Computed values

rev-vdW-DF2 predicts that an ordered monolayer of the silanetriol C11H26O4Si (O-H* + R-Si(OH)3 → O-Si(OH)2R* + H2O, R = 11-hydroxyundecyl) on α-cristobalite SiO2(101) (4.9 single silanols/nm²) (molecular coverage 4.9 nm⁻², 2 per periodic cell) (remark: this kind of calculation missed its lab check; such changes were mostly too negative; the silanes aren't cross-linked) has a coating-induced work function change Δφ from the vacuum level shift under flat-band conditions of 1.10 eV. RPBE//r²SCAN+rVV10 predicts that the reaction Hf* + CO(g) → Hf(CO)* at a top Hf atom (originally bonded to 5 F and 1 O) on amorphous HfO2 with 6.7×10¹⁴ F atoms/cm² (in-plane supercell area: 1.19 nm2) (remark: not checked against measurements; a state may be metastable; one patch of a glass that a learned potential made; the surface is metastable, as it has a lower form) has a ΔE_rxn for the ligand-uptake step of 0.55 eV. r²SCAN+rVV10 predicts that isolated Mn atom on a suspended pristine 1T-PtSe2 monolayer (remark: not checked against measurements; may not be converged; a trap on the path costs more to leave; assumes that the spin changes freely) has a barrier to cross the sheet from its landing position of 1.04 eV. r²SCAN+rVV10 gives one Nb atom on free-standing pristine graphene (at the transition state for passing through) (remark: the spin state depends on the k-mesh) a Hirshfeld magnetic moment of Nb of 0.91 μB and a total spin magnetic moment of 2.95 μB. HSE06 on r²SCAN geometries predicts that an O atom (bonded to 1 In, 1 Ga and 1 Zn; 4.00 Å from the defect) at interstitial H (charge -1; as a hydroxyl; nearest metals Ga at 2.4 Å, Zn at 2.6 Å, In at 2.8 Å, Ga at 3.1 Å and Zn at 3.3 Å) in glassy InGaZnO4 (remark: such values missed their lab check; a learned potential made the glass; metals trap two of the electrons, and in HSE06 such forms are almost never as stable as charge +1; includes a lasting rearrangement of the glass) has a ¹⁷O C_Q of 4.76 MHz. rev-vdW-DF2 predicts that the reaction SiH3Cl* → SiH3* + Cl* on Si-terminated tetragonal MoSi2(112) precovered with 12.1 O per nm² (1.24 nm² cell) (remark: not checked against measurements; the surface itself rearranges; the layer has a lower arrangement that the search missed; may include a further rebuilding of the surface) has a reaction energy E_rxn, non-interacting separate adsorbates of -0.02 eV. r²SCAN+rVV10 predicts that polar orthorhombic (Pca21) Hf0.5Zr0.5O2 with Ge on 6.25% of the cation sites ((111) film at 0% biaxial strain, one quasi-random Hf15Zr15Ge2O64 cell, lowest unconstrained path found for polarization reversal in 32 formula units) (remark: the saddle is unconfirmed) has a transition-state cell volume normalised by the number of cation sites of 33.51 Å^3 and a theoretical energy gap (at the transition state) of 4.59 eV. harmonic transition-state theory on rev-vdW-DF2 predicts that the reaction Mo(cyclo[C(CH2)CHCHCHCHCH])(PhMe)* → Mo(PhMe)* + cyclo[C(CH2)CHCHCHCHCH]* on Mo(110) (remark: this method missed its lab check on barriers; the saddle has no imaginary mode on a rigid slab; the barrier may be far too high, as the path may not begin at the reactant's lowest pose) has a log₁₀ of the forward rate constant k_f (s⁻¹) at 200 °C of -2.3, a log₁₀ of the forward rate constant k_f (s⁻¹) at 300 °C of 0.5, a log₁₀ of the forward rate constant k_f (s⁻¹) at 400 °C of 2.5 and a log10 of the reverse rate constant in s⁻¹ at 300 °C, per site at unit coverages of -4.4. ωB97M-V//ωB97X-D3(BJ) gives the gas-phase dissociation SbH2Ph⁻ → SbH2⁻ + Ph (remark: not checked against measurements; the ion is at best metastable) a D(0 K) of 1.10 eV. collision-limit rate theory on ωB97M-V//ωB97X-D3(BJ) predicts that gas-phase ligand exchange between CuI and Zn(C2H5)2 to form Cu(C2H5) and Zn(C2H5)I (remark: not checked against measurements; no saddle was found, and the real rate may be far lower) has a decadic logarithm of an upper limit on the reaction rate constant in cm³ per molecule per second at 100 °C in the high-pressure limit of -10.5, a decadic logarithm of an upper limit on the reaction rate constant in cm³ per molecule per second at 200 °C in the high-pressure limit of -10.2, a decadic logarithm of an upper limit on the reaction rate constant in cm³ per molecule per second at 300 °C in the high-pressure limit of -10.0 and a decadic logarithm of an upper limit on the reaction rate constant in cm³ per molecule per second at 400 °C in the high-pressure limit of -9.9. ωB97M-V//ωB97X-D3(BJ) gives the electron-induced dipolar dissociation of gaseous IrO(OH)2 into IrO(OH)⁺ and OH⁻ (remark: not checked against measurements) a thermochemical onset at 0 K of 10.91 eV. DD-RSH-CAM gives substitutional B on the In site in monoclinic ordered In0.125Al0.875N [Cm] (ordered alloy) an ε(+2/0) − E_v of 0.62 eV and an E_c − ε(+2/0) of 4.61 eV. PBEsol on r²SCAN+rVV10 geometries gives a freestanding Hf0.5Zr0.5O2 membrane with (101) faces and 8 cation layers, derived from the polar oIII polymorph (Pca2_1) (polar direction c, Hf/Zr/Hf/Zr plane sequence, each surface loses 3 O and gains as many NH per 37 Å² cell) (remark: not checked against measurements; includes the effect of the field from its faces' net charge; it may have no barrier to the lower form; only metastable) a surface excess energy per unit area, averaged over the top and bottom surfaces and referenced to the crystal and free NH3 and H2O at 0 K of 3.211 J m-2, a ΔE vs. bulk m-phase (P21/c) and free NH3 and H2O at 0 K of 977.2 meV per cation and a ΔE per O → NH substitution vs. the bare slab (NH3 in, H2O out, negative if favorable) of 1.056 eV. r²SCAN + Landauer transport gives the S interstitial solute at the 70° (10 -6 -4 1)/(8 -6 -2 -9) asymmetric GB in hcp-Ru (stability rank 1 (of 76 sites, from the most stable down) by ML interatomic potential, 0.99 solute atoms per nm² of area) (remark: this method missed its lab check on pure metals' clean boundaries) a solute contribution to the specific grain boundary resistance of 0.032 fΩ m², a specific resistance of 0.792 fΩ m², a mean electron reflection probability for incidence from the (10 -6 -4 1) grain of 52.7 %, a mean electron reflection probability for incidence from the (8 -6 -2 -9) grain of 58.4 % and a Landauer conductance per unit cross-sectional area of 0.7015 ×10¹⁵ S/m². DFT (PBEsol) predicts that the (110)_bcc//(111)_fcc W/Al interphase boundary (stacking from bottom to top, 14:15 coincidence cell, strain ≤ 1.6%, close-packed rows rotated by 11° from one crystal to the next) (remark: the same calculation in r2SCAN missed its lab check; an idealized interface) has an adhesion work of Al atop W of 4.15 J m-2. PBEsol ΔSCF on r²SCAN+rVV10 geometries predicts that a C atom (in C3H9Si; bonded to 3 H and Si; one of 3 alike) of reacted SiMe3(NHSiMe3) (split into C3H9Si (on Si) and C3H10NSi (on Si)) on bare Si(100), with buckled dimers (p(2×2)) (coverage 0.85 per nm²) (remark: its lab check passed, but had no case like this; other products may be lower) has a C 1s BE (vs. E_vac of the adsorbate-free surface, one-point calibration to experiment) of 289.13 eV. r2SCAN meta-GGA gives an O atom (of a hydroxyl; neighbours Zn at 2.06 Å (which has 5 O), In at 2.17 Å (6 O), In at 2.39 Å (5 O); H at 1.015 Å; 1.01 Å from the defect) at interstitial H (charge -1; as a hydroxyl; nearest metals Zn at 2.4 Å, In at 2.6 Å, In at 2.7 Å, In at 2.7 Å and In at 2.8 Å) in amorphous In-Ga-Zn-O (In:Ga:Zn = 5:1:3) (remark: such values missed their lab check; a learned potential made the glass; it may ionize in a larger cell; metals trap two of the electrons, and in HSE06 such forms are almost never as stable as charge +1) a ¹⁷O C_Q of -3.01 MHz and a quadrupole asymmetry parameter η of 0.58. rev-vdW-DF2 predicts that the reaction Ti(N(CH3)2)2(NH)* → Ti(HN(CH3)2)(N(CH3)2)N* on N/Ti-terminated TiN(100) has a r(N···H) of the scissile bond in the transition structure of 1.35 Å, a nitrogen-hydrogen distance in the activated complex (bond being formed) of 1.38 Å, a magnitude of the TS imaginary frequency with the slab atoms held fixed of 1543 cm^-1, a transition-state net Bader charge of the adsorbate of -0.26 e and a ΔE_ZPE‡ for the forward reaction of -0.07 eV. r²SCAN-D4//ωB97X-D3(BJ) predicts that the gas-phase dissociation Ru(CO)4(N2) → Ru(CO)3(N2) + CO (remark: not checked against measurements) has a bond dissociation energy at 0 K of 1.32 eV. PBE0-D3(BJ)/SMD//B3LYP-D4 gives SiH3-H oxidation at the Si-H bond (oxidant: HO2⁻, solvent: water) (reactants plus 3 explicit H2O, etchant conc. 1 M, multistep oxidative route) (remark: this method missed its lab check) a Gibbs energy change ΔG for forming the prereaction complex from the separated reactants at 25 °C of 13.8 kJ mol⁻¹, a Gibbs free energy of the first transition state (Si-O bond formation) relative to the separated reactants at 25 °C of 34.8 kJ mol⁻¹, a free energy ΔG of the reaction intermediate referenced to infinitely separated reactants (adduct, 25 °C) of 21.1 kJ mol⁻¹, a ΔG(TS2) vs. separated reactants (O–H formation, Si–H and O–O scission, H transfer, 25 °C) of 67.0 kJ mol⁻¹ and a ΔG_PC relative to isolated reactants (T = 25 °C) of -416.3 kJ mol⁻¹. RPBE gives SiC [P63mc] (4H polytype, in compression along [0001], other stresses relaxed) a true stress in compression at 12% strain of 66.7 GPa, a true stress in compression at 14% strain of 75.9 GPa, a true stress in compression at 16% strain of 82.9 GPa, a true stress in compression at 18% strain of 86.6 GPa, a true stress in compression at 20% strain of 86.8 GPa and a true stress in compression at 22% strain of 85.7 GPa. DFT (PBEsol) gives epitaxial Co lattice-matched in-plane to TiN(111), with a full layer of O at the positions of the next N atoms (remark: the same calculation in r2SCAN+rVV10 missed its lab check on wetting; an idealized termination) a wetting energy per atom for monolayer 1 (relative to unstrained bulk metal, negative if wetting is favorable) of 2.39 eV, a ΔE_f (ML 2) per atom vs. unstrained bulk metal of -0.06 eV, a ΔE_f (ML 3) per atom vs. unstrained bulk metal of 0.69 eV, a Δγ for the first monolayer, bulk-metal reference of 4.96 J m-2 and a per-atom atomization energy of the first adsorbed monolayer, to free atoms and the bare substrate of 3.43 eV. r²SCAN+rVV10 gives Y-substituted polar orthorhombic ZrO2 with Y on 18.8% of cation sites and 4.69% of the O sites vacant to compensate it (at zero stress, single quasirandom Zr26Y6O61 supercell without domain walls, tensor axes: 1 long axis, 3 along P (P = 0 in fluorite)) (remark: the polar phase is strongly distorted; a more distorted form of the stress-free polar phase is lower) an e33 (clamped-ion) of 0.41 C/m2, an internal-relaxation part of the piezoelectric stress coefficient e33 of -0.46 C/m2 and an elastic stiffness coefficient C33, clamped-ion contribution of 422 GPa. HSE06 hybrid DFT predicts that substitutional Tc on the Ga site in α-GaN (net magnetization 2 μB (q = +2), 1 μB (q = +1)) has a mass-weighted displacement ΔQ between charge states +2 and +1 of 1.38 amu^½ Å and a maximum atomic displacement between charge states +2 and +1 of 0.08 Å. ωB97X-D3(BJ) gives the gas-phase abstraction Ir(MeCp)(chd) + H → Ir(cyclo[C(CH2)CHCHCHCH])(chd) + H2 (chd: 1,3-cyclohexadiene) a d(C-H) for the reacting bond of reactant 1 of 1.10 Å, a Mayer bond index for the C-H bond that reacts in the first reactant of 0.96, an Ir Hirshfeld charge (first reactant) of 0.15 e and a Hirshfeld atomic charge of the carbon at the reaction centre in the first reactant of -0.11 e. ωB97X-D3(BJ) predicts that gaseous SiCl2(PH3)⁺ (doublet, cation of: dichloro(phosphine)silicon) has a distance between the central Si atom and a coordinating Cl atom of 2.005 Å, a R_Si–P of 2.313 Å, a Cl–Si–Cl valence angle of 115 ° and an angle between the Si–Cl and Si–P bonds of 103 °. r²SCAN + a Boltzmann size-effect model gives B2 RhBe (Fuchs–Sondheimer p = 0, no grain-boundary scattering, averaged over orientations) (remark: not checked against measurements; its bulk resistivity comes from a calculation that missed its lab check) a resistivity of a 5 nm wide square wire at 295 K of 16.9 μΩ-cm, a resistivity of a 10 nm wide square wire at 295 K of 11.3 μΩ-cm, a resistivity of a 20 nm wide square wire at 295 K of 8.55 μΩ-cm and a resistivity of a 50 nm wide square wire at 295 K of 6.93 μΩ-cm. PBE0-D3(BJ) predicts that the gas-phase reaction AlMe2(NEtMe) → AlMe2 + NEtMe (remark: not checked against measurements) has a DH_298 (bond dissociation enthalpy) of 372.8 kJ mol⁻¹ and a ΔS(298 K, 1 bar) for the reaction of 185 J/(mol K). r²SCAN+rVV10 predicts that isolated Zn atom on a suspended pristine GaS monolayer (at the highest point of the minimum-energy path through the sheet) has a structural deformation energy of the sheet of 2.74 eV. ωB97M-V/SMD//B3LYP-D4 with 12 explicit outer waters predicts that the [RuF5(H2O)]⁻ anion in water (octahedral, spin multiplicity 3) has a net intrinsic atomic orbital charge of the outer-sphere water molecules of -0.03 e. ωB97M-V without VV10//ωB97X-D3(BJ) gives gaseous CH2NH2 (name: aminomethyl radical) a μ of 1.16 D. r2SCAN meta-GGA gives S substituting for Si at the coincidence interface of C54 TiSi2(001) with Ru(0001) (area per solute atom 0.79 nm², surface unit cell ratio 1:3, rotation angle 29.9°, Ru strain 2% and 1.4%, axis convention a < b < c) (remark: not checked against measurements; an idealized interface, with no sites tried inside the Ru; the conductor would break within itself first) a free-surface segregation energy from a substitutional site in bulk TiSi2 (negative if bound), solute on the TiSi2 fracture surface of -1.62 eV.